DFT results

| Crystal | Case | Method | Remark | Energy difference from the polar Pca2_1 film, E − E_film(Pca2_1) [meV per formula unit] |
|---|---|---|---|---|
| Pca2₁ HfO₂ | film constrained in plane to the (001) net of the polar phase, biaxially strained by -3%, in its own energetically favored orientation | LDA | not checked against measurements | -67.6 |